DFT results

| formula | space group | case | observed | theory | remark | result |
|---|---|---|---|---|---|---|
| HfWRuC | P-6m2, hexagonal | - | - | PBEsol+DMFT | - | largest lasting moment of a d shell in the paramagnet 0.117 μB; largest instantaneous moment of a d shell 1.575 μB |
| Nb2Te3 | C2/m | - | - | PET-OMAD-S (machine-learned potential) | - | volume 23.8 Å³ per atom |
| LaPdHg | P31m, trigonal | Co on the Pd site (CoPd) (next to 6 Hg and 3 La), 1 in 9 | - | PET-OMat-S (machine-learned potential) | - | substitution energy 1.75 eV |
| (1 0 0)-oriented MgHg2Se3 surface | Imm2, orthorhombic | 10.8 Å film | - | r2SCAN | - | ionization potential 5.84 eV |
| (11-20)-oriented Zr2TiN surface | P63/mmc, hexagonal | 4.8 Å film | - | PBEsol | - | work function 3.25 eV |
| Ir3Sn4 | R-3m | (10-11) surface, 3.6 Å film | - | r2SCAN | - | calculated band gap 0.00 eV |
| Ti2RuPt5 | Pbam | neutral Pt vacancy (site 3 of 3), 32-atom cell | - | BEEF-vdW | - | density of states within about 0.4 eV of the Fermi level 0.577 states/eV per atom |
| (11-20)-oriented Cr2GaC surface | R-3m, rhombohedral | 5.7 Å film | - | HSE12 | - | density of states within about 0.2 eV of the Fermi level 0.157 states/eV per atom; spin polarisation near the Fermi level 4.36 %; largest spin moment on one atom 2.756 μB |
| roquesite (CuInS2) | - | Ca on the Cu site (CaCu), 1 in 8 | - | LDA | doubtful: it includes the strain energy of another functional's geometry | substitution energy -1.66 eV |
| (1 1 0)-oriented Sc8AgGa2 surface | C2/m, monoclinic | 4.4 Å film | - | PBEsol | - | density of states within about 0.2 eV of the Fermi level 1.550 states/eV per atom |
| Y5AgCu2 | I4/mcm, tetragonal | neutral missing Y atom (VY) (14-fold site), 32-atom cell | - | r2SCAN | - | density of states within about 0.4 eV of the Fermi level 1.095 states/eV per atom |
| TiRh2 | - | (010) film, about 12 Å thick | - | HSE03 | - | work function 4.95 eV |
| LiIO3 | P3, trigonal | neutral missing Li atom (VLi), 30-atom cell, from the pure elements | - | PBEsol+D3(BJ) | doubtful: it includes the strain energy of another functional's geometry | formation energy 4.87 eV |
| CsCl-type MnRh | - | - | - | PBEsol+DMFT | - | largest lasting moment of a d shell in the paramagnet 3.726 μB; largest instantaneous moment of a d shell 3.867 μB |
| (1 0 0)-oriented Cs3AuGe4 surface | Pmmn, orthorhombic | 7.1 Å film | - | PBEsol | - | electron affinity 1.56 eV |
| (1 0 0)-oriented FeRhCu2 surface | I-4m2, tetragonal | 3.7 Å film | - | PBEsol | - | surface energy 2.21 J/m² |
| Ca2AgZn3Sn4 | C222 | Bi substituting for Sn (site 3 of 3), 1 in 12 | - | HSE06 | doubtful: it includes the strain energy of another functional's geometry | substitution energy 0.07 eV |
| Heusler MnCo2Ge | - | - | ordered moment 3.6 μB (L21, for Mn) | LDA | - | density of states within about 0.4 eV of the Fermi level 0.495 states/eV per atom; spin polarisation near the Fermi level 29.22 %; largest spin moment on one atom 2.910 μB |
| (0 0 1)-oriented cotunnite-type MnF2 surface | - | 3.4 Å film | - | HSE06 | not the ground state | net magnetic moment 1.67 μB per atom |
| (1 0 0)-oriented Cs2PtHgBr6 surface | I4/mmm, tetragonal | 3.9 Å film | - | HSE06 | - | calculated smallest direct gap 2.512 eV |
| Mg7Au | Fm-3m, cubic | neutral O at an interstitial site (O(i)), 64-atom cell, Au-rich | - | HSE06 | doubtful: it includes the strain energy of another functional's geometry | formation energy -4.62 eV |
| Zr2PdS4 | I41/amd, tetragonal | neutral missing S atom (VS), 28-atom cell, from the pure elements | - | HSE06 | doubtful: it includes the strain energy of another functional's geometry | formation energy 3.60 eV |
| BiSF | P63mc, hexagonal | neutral S interstitial (S(i)), 24-atom cell, from the pure elements | - | HSE06 | doubtful: it includes the strain energy of another functional's geometry | formation energy 1.03 eV |
| TiF3 | Pm-3m, cubic | Hf on the Ti site (HfTi), 1 in 8 | - | r2SCAN | - | lattice constant a 3.962 Å; mean distance from the doped site to its 6 nearest neighbours 1.971 Å; change in volume per atom 3.938 % |
| (11-20)-oriented MgLa2MnO6 surface | R-3, rhombohedral | 11.0 Å film | - | HISS | - | ionization potential 7.60 eV |
| Co2B | I4/mcm, tetragonal | Pd on the Co site (PdCo), 1 in 16 | - | MACE-MPA-0 (machine-learned potential) | - | substitution energy 0.87 eV |
| (1 0 1)-oriented Nb5IrRh4 surface | P4/mmm, tetragonal | 8.4 Å film | - | HISS | doubtful | density of states within about 0.2 eV of the Fermi level 0.561 states/eV per atom |
| Zr3Pt | Pm-3n, cubic | - | - | r2SCAN | - | formation energy -0.61 eV per atom |
| Ni5Cu | P4/mmm | - | - | SevenNet-0 (machine-learned potential) | - | volume 11.0 Å³ per atom |
| La3FeGa3Ge2 | P31m | - | - | HSE12s | - | density of states within about 0.4 eV of the Fermi level 0.362 states/eV per atom |
| Rh3Al | I4/mmm, tetragonal | Ge on the Al site (GeAl), 1 in 8 | - | optPBE-vdW | - | density of states within about 0.4 eV of the Fermi level 0.897 states/eV per atom |
| Sr2CuO2Cl2 | I4/mmm, tetragonal | I on the Cl site (ICl), 1 in 10 | - | r2SCAN+SOC | - | density of states within about 0.4 eV of the Fermi level 0.126 states/eV per atom |